Task: estimate the hybrid DFT (HSE06) result for CSi3 (space group P-6m2) (+1.5% isotropic strain within the (0001) plane) (remark: without LO-TO splitting).
Answer: highest phonon wavenumber at q = 0 (without LO–TO splitting) 782 1/cm

Q: What does DFT (r2SCAN) give for PdC2 (space group Pa-3)?
A: The enthalpy of formation is 1.07 eV atom⁻¹.